ScLaBiAlO6 (R3) was studied in WC (remark: doubtful: it includes the strain energy of another functional's geometry), where its energy of mixing from ScBi2AlO6 and ScLa2AlO6 in the R3 structure equals 8.684 meV/atom.